Formula & Case & Method & Remark & Result \\
\hline
gas-phase abstraction Ir(EtCp)(chd) + H → Ir(cyclo[C(CHCH3)CHCHCHCH])(chd) + H2 & chd: 1,3-cyclohexadiene & r2SCAN-D4//ωB97X-D3(BJ) & the same calculation in ωB97M-V missed its lab check on activation energies & ΔH‡(298 K) relative to separated reactants on the doublet surface -10.3 kJ mol⁻¹ \\
gas-phase silylation reaction CuCl + SiH4 → Cu(SiH3) + HCl & - & ωB97M-V//ωB97X-D3(BJ) & not checked against measurements & enthalpy barrier at 298 K with respect to the free reactants on the singlet potential energy surface 92.4 kJ mol⁻¹ \\
the gas-phase reaction AlH2(dmap) → AlH(CH3N(CH2)CH2CH(CH3)O) + H2 & dmap: 1-dimethylamino-2-propoxide & ωB97M-V//PBE0-D3(BJ) & this method missed its lab check on main-group barriers & activation enthalpy of an individual reaction step at 298 K 228.2 kJ mol⁻¹ \\
gas-phase addition of SiH2Cl2 to MoO2Cl2 to form MoO(SiH2ClO)Cl3 & - & r2SCAN-D4//ωB97X-D3(BJ) & not checked against measurements & enthalpy barrier at 298 K with respect to the free reactants on the singlet potential energy surface 63.4 kJ mol⁻¹ \\
gas-phase silylation Ru(C2H5)Cp(CO)2 + SiH4 → Ru(SiH3)Cp(CO)2 + C2H6 & - & ωB97M-V//ωB97X-D3(BJ) & not checked against measurements; part of the path wasn't followed, so the barrier may be higher & enthalpy barrier at 298 K with respect to the free reactants on the singlet potential energy surface 155.8 kJ mol⁻¹ \\
gas-phase reaction Al(CH2CHCH2)Cl2 → Al(CH2CHCH)Cl + HCl & - & r2SCAN+rVV10//PBE0-D3(BJ) & the same calculation in ωB97M-V missed its lab check on main-group barriers; the saddle lies below the separated products & activation enthalpy of an individual reaction step at 298 K 218.8 kJ mol⁻¹ \\
gas-phase reaction AsH2(NH2) → AsH + NH3 & - & ωB97M-V//PBE0-D3(BJ) & not checked against measurements; the products need a change of spin & single-step barrier height in enthalpy at 298 K 198.8 kJ mol⁻¹; Gibbs activation energy of the one-step reaction at 298 K and 1 bar 198 kJ mol⁻¹; Gibbs activation energy of the one-step reaction at 500 K and 1 bar 198 kJ mol⁻¹; Gibbs activation energy of the one-step reaction at 700 K and 1 bar 198 kJ mol⁻¹ \\
the gas-phase ligand exchange SiBr4 + BH3 → SiHBr3 + BH2Br & - & PW6B95-D3(BJ)//ωB97X-D3(BJ) & not checked against measurements & enthalpy barrier at 298 K with respect to the free reactants on the singlet potential energy surface 40.4 kJ mol⁻¹ \\
gas-phase reaction SiH3(NSi2H6) + H2O → SiH3(OH) + disilazane & NSi2H6: disilylamido & ωB97M-V//PBE0-D3(BJ) & not checked against measurements; the barrier from the reactants' complex may be much higher & Δ‡H (one step, 298 K, from separated reactants) 106.6 kJ mol⁻¹; ΔG‡ (298 K, 1 bar), one step, relative to separated reactants 151 kJ mol⁻¹; ΔG‡ (500 K, 1 bar), one step, relative to separated reactants 181 kJ mol⁻¹; ΔG‡ (700 K, 1 bar), one step, relative to separated reactants 211 kJ mol⁻¹ \\
gas-phase oxygen transfer MoCp2 + N2O → MoOCp2 + N2 & - & r2SCAN-D4//ωB97X-D3(BJ) & the same calculation in ωB97M-V missed its lab check on activation energies; spin-contaminated & enthalpy barrier at 298 K with respect to the free reactants on the singlet potential energy surface -78.5 kJ mol⁻¹ \\
the gas-phase reaction WCl6 + NH3 → WCl5(NH2) + HCl & - & ωB97M-V//PBE0-D3(BJ) & not checked against measurements; the barrier from the reactants' complex may be much higher & Δ‡H (one step, 298 K, from separated reactants) 72.2 kJ mol⁻¹; ΔG‡ (298 K, 1 bar), one step, relative to separated reactants 113 kJ mol⁻¹; ΔG‡ (500 K, 1 bar), one step, relative to separated reactants 142 kJ mol⁻¹; ΔG‡ (700 K, 1 bar), one step, relative to separated reactants 171 kJ mol⁻¹ \\
gas-phase protolysis Si(CH3)3(N(CH3)2) + N2H4 → Si(CH3)2(N(CH3)2)(NHNH2) + CH4 & - & r2SCAN-D4//ωB97X-D3(BJ) & the same calculation in ωB97M-V missed its lab check on activation energies & enthalpy barrier at 298 K with respect to the free reactants on the singlet potential energy surface 174.3 kJ mol⁻¹ \\
gas-phase reaction MoF6 + cyclo[CH2SiH2CH2SiH2] → Mo(CH2SiH2CH2SiH2F)F5 & second reactant: a molecular model of a carbosilane ring of two Si; surface modeled: a low-k organosilicate & r2SCAN-D4//ωB97X-D3(BJ) & not checked against measurements & enthalpy barrier at 298 K with respect to the free reactants on the singlet potential energy surface 123.8 kJ mol⁻¹ \\
the gas-phase reaction Be(OEt)2 → Be(OH)(OEt) + C2H4 & - & PBE0-D3(BJ) & not checked against measurements & single-step barrier height in enthalpy at 298 K 266.0 kJ mol⁻¹; ΔS‡ (298 K, 1 bar), one step 3 J/(mol K) \\
gas-phase reaction SiCl(CH3)3 + cyclo[CH2SiH2CH2SiH2] → Si(CH3)3(CH2SiH2CH2SiH2Cl) & second reactant: a molecular model of a carbosilane ring of two Si; surface modeled: a low-k organosilicate & r2SCAN-D4//ωB97X-D3(BJ) & not checked against measurements; another of the model's groups binds in the highest saddle, which may lie too low & enthalpy barrier at 298 K with respect to the free reactants on the singlet potential energy surface 196.2 kJ mol⁻¹ \\
ligand redistribution RhCl(PF3)2(g) + Zn(C2H5)2(g) → Rh(C2H5)(PF3)2(g) + Zn(C2H5)Cl(g) & - & r2SCAN-D4//ωB97X-D3(BJ) & not checked against measurements & enthalpy barrier at 298 K with respect to the free reactants on the singlet potential energy surface -73.4 kJ mol⁻¹ \\